Simulation summary

Task: estimate the HISS result for the (100) facet of Pb4SSe3 (P21/m) (8.6 Å thick layer).
Answer: electron affinity 3.3 eV

Task: estimate the HSE06 hybrid DFT result for the (11-20) facet of Ba2AuCuAs2 (P-6m2) (6.6 Å thick layer).
Answer: electron affinity 3.2 eV